Calculated properties

Within DFT-HSE06, a Ge vacancy near the interface of SiO2 on Si0.5Ge0.5(001) strained to Si (9.0 Å into the Si0.5Ge0.5 from interface 2, at a site bonded to 2 Ge + 2 Si) (remark: one site in one model; one charge is only metastable; a nearby site is lower; a lower state of another sort isn't counted; the defect moves or rebonds away from this site; not converged with the cell's size; this method missed its lab check) is found to have a trap energy ET − EV for the -2/-3 transition, with respect to the Si0.5Ge0.5 valence band of 1.06 eV, a CTL (-2/-3) depth below the Si0.5Ge0.5 CBM of -0.32 eV, a thermodynamic charge-state transition energy (-2/-3) measured from the valence band top of amorphous SiO2 of 5.76 eV and a conduction band minimum of amorphous SiO2 minus the (-2/-3) charge transition level of 1.71 eV.